{"compound": "a-HfO2 with each replaced O exchanged for 2 Cl, 7.5 per nm², starting from the bare surface", "system": "recoil ejection of HfCl3 from the surface, kick along the outward normal to the group HfCl3 as a whole, which has 3 Hf-Cl bonds to the surface and whose Hf lies 1.39 Å below the highest atom, 1.19 nm² cell at 0 K, one trajectory after a recoil of 4.456 eV, the departing fragment being the kicked atoms with any ligands that hung on them, less any that have broken away", "method": "r²SCAN molecular dynamics", "remark": "a learned potential made the glass", "height gained by the departing fragment at t = 266.04 fs [Å]": 3.51, "height gained by the departing fragment at t = 317.03 fs [Å]": 4.00, "height gained by the departing fragment at t = 377.03 fs [Å]": 4.52, "height gained by the departing fragment at t = 437.03 fs [Å]": 5.02, "height gained by the departing fragment at t = 497.03 fs [Å]": 5.51, "height gained by the departing fragment at t = 560.03 fs [Å]": 6.01}